Simulation summary

HfTaNb (100) (space group I4mm, #107) (thickness t = 5.0 Å) was studied in DFT-r2SCAN (remark: doubtful), where its density of states within about 0.2 eV of the Fermi level equals 0.974 states/eV per atom.

YB2C (100) (space group Pbam, #55) (thickness t = 10.0 Å) was studied in DFT-HSE06, where its density of states within about 0.2 eV of the Fermi level equals 0.161 states/eV per atom.